DFT-PBEsol run on FePd (iron palladium) (R3̄m, #166), neutral V(Fe), 32-atom simulation cell finished: density of states N(E) averaged over approximately EF ± 0.4 eV = 0.975 states/eV per atom, spin polarization near EF = -61.90 %, net magnetic moment of the simulation cell (spin only) = 47.81 μB, largest local magnetic moment (spin contribution) = 2.911 μB
PBE+D3 run on In₄TeSe₂S (R3m, #160), neutral V(Te), pure-element reservoirs, 32-atom supercell (remark: doubtful: it includes the strain energy of another functional's geometry) finished: formation enthalpy = 1.39 eV
DFT-r2SCAN run on TiVGe₂Si₂ (F222, #22), (110) face, 6.3-Å-thick slab finished: work function Φ = 4.71 eV
DFT-r2SCAN run on calcium zinc arsenide CaZn₂As₂ (P3̄m1, #164), Al(Zn), 1 in every 12 substituted finished: substitutional energy = 0.57 eV
DFT-r2SCAN run on intermetallic PtCu₂ (P2₁/m, #11), (010) face, 4.0-Å-thick slab finished: ⟨dNN⟩ = 2.519 Å, film thickness (nucleus to nucleus) = 2.619 Å, minimum atomic pair distance r_min = 2.467 Å
DFT (LDA) run on intermetallic PdHg, film, in (110) orientation,, thickness of about 11 Å, with substitution of the outermost Hg by Fe finished: spin polarization near EF = -76.97 %, largest local magnetic moment (spin contribution) = 3.164 μB
DFT-r2SCAN run on HfZrGeTiO8 (P2) (remark: doubtful: it includes the strain energy of another functional's geometry) finished: formation energy referenced to the C222 phases of HfZr₂TiO₈ and HfGe₂TiO₈ = 14.58 meV/atom
DFT-PBE run on PtTe₂ (platinum ditelluride) (P3̄m1, #164), (101̄0) face, 14.0-Å-thick slab finished: density of states N(E) averaged over approximately EF ± 0.2 eV = 0.396 states/eV per atom
DFT-PBEsol run on face-centered cubic lithium, neutral Bᵢ, pure-element reservoirs, 36-atom supercell finished: formation enthalpy = 1.84 eV
DFT-PBE run on Na₂SiO₃ (sodium metasilicate) (Cmc2₁, #36) finished: formation enthalpy = -2.34 eV atom⁻¹; vs experiment: formation enthalpy -2.6972 eV/atom (single crystal, 298.15 K, solution calorimetry)
PET-OMat-S (machine-learned potential) run on rocksalt titanium carbide (Fm3̄m, #225), Sc(Ti), 1 in every 16 substituted finished: substitutional energy = 1.25 eV
RPBE run on cubic cesium hexabromostannate finished: calculated minimum vertical band gap = 1.476 eV
HSE06@PBE run on CuPt-ordered GaAlAs₂, (112̄0) face, 8.0-Å-thick slab finished: electron affinity (EA) = 3.86 eV
RPBE run on RbAu (rubidium auride) (Pm3̄m, #221), (110) face, 14.8-Å-thick slab finished: valence band maximum below the vacuum level = 3.43 eV
PET-OMat-S (machine-learned potential) run on GeSiO₄ (C222₁, #20), (110) face, 10.2-Å-thick slab finished: surface energy = 1.07 J/m2
revPBE run on SnSi2Ge3 (P3m1), (11-20) surface, 8.1 Å film, hydrogen-capped finished: electron affinity (EA) = 3.07 eV
PET-OMat-S (machine-learned potential) run on TaZrTeS₃ (Pm, #6) (remark: doubtful: it includes the strain energy of another functional's geometry) finished: formation enthalpy = -1.09 eV atom⁻¹
DFT-r2SCAN run on Ba₂GeSe₂TeS (Pm, #6) finished: mean nearest-neighbour distance of Te = 2.568 Å, mean nearest-neighbour distance of S = 2.223 Å
DFT-PBEsol run on intermetallic MnFePtNi (P4mm, #99), (110) face, 5.7-Å-thick slab finished: work function Φ = 4.81 eV
DFT (LDA) run on Mg2Zn2S3Se (P3m1), (11-20) surface, 9.9 Å film finished: electron affinity (EA) = 3.73 eV
PBE0@PBE run on AlTaO₄ (aluminum tantalate) (C2/m, #12), (001) face, 12.4-Å-thick slab finished: electron affinity (EA) = 2.01 eV
DFT-PBEsol run on NbB₂ (niobium diboride), film, in (112̄0) orientation,, thickness of about 9 Å, with substitution of the outermost Nb by W finished: work function Φ = 5.37 eV
SevenNet-l3i5 (machine-learned potential) run on Ta₂TiGe₂Si₄ (C222, #21) finished: formation enthalpy = -0.43 eV atom⁻¹
DFT-PBEsol run on CuPt-ordered In₂AsSb (R3m, #160), (112̄0) face, 4.5-Å-thick slab finished: electron affinity (EA) = 3.71 eV